When MnCo3Ga2 (Cmmm) is calculated with DFT (r2SCAN), the width of the hyperbolic range of photon energy is 0.00 eV, the chroma C* is 5, the lightness L* is 74, the redness a* is 5, the yellowness b* is -1 and the least plasma energy over polarisations is 1.27 eV.

When trigonal Co4FeGa (P3m1) is calculated with DFT (r2SCAN), the width of the hyperbolic range of photon energy is 0.00 eV, the chroma C* is 8, the lightness L* is 80.4, the redness a* is -6, the yellowness b* is 5 and the least plasma energy over polarisations is 5.77 eV.

We ran DFT (r2SCAN) on La2CuBi4 (P-4m2) and found that its width of the hyperbolic range of photon energy is 0.22 eV, its chroma C* is 2, its lightness L* is 71, its redness a* is 0.00, its yellowness b* is -2 and its least plasma energy over polarisations is 1.77 eV.

When orthorhombic C2GaV5 (Immm) is calculated with DFT (r2SCAN), the width of the hyperbolic range of photon energy is 0.00 eV, the chroma C* is 2, the lightness L* is 78.1, the redness a* is 1, the yellowness b* is 1 and the least plasma energy over polarisations is 2.49 eV.

We ran DFT (r2SCAN) on orthorhombic Hf4N (Cmce) and found that its width of the hyperbolic range of photon energy is 0.00 eV, its chroma C* is 1, its lightness L* is 77, its redness a* is 0.00, its yellowness b* is 1 and its least plasma energy over polarisations is 1.80 eV.

When orthorhombic CuGe4Y2 (Amm2) is calculated with r2SCAN+rVV10, the width of the hyperbolic range of photon energy is 0.00 eV, the chroma C* is 4, the lightness L* is 79, the redness a* is -1, the yellowness b* is 4 and the least plasma energy over polarisations is 2.40 eV.

We ran DFT (r2SCAN) on Pd3Zn4 (Immm) and found that its width of the hyperbolic range of photon energy is 0.00 eV, its chroma C* is 6, its lightness L* is 82, its redness a* is 0.00, its yellowness b* is 6 and its least plasma energy over polarisations is 5.75 eV.

When Sr3GaGe3 (C2/m) is calculated with DFT (r2SCAN), the width of the hyperbolic range of photon energy is 0.00 eV, the chroma C* is 1, the lightness L* is 73, the redness a* is 0.00, the yellowness b* is -1 and the least plasma energy over polarisations is 1.10 eV.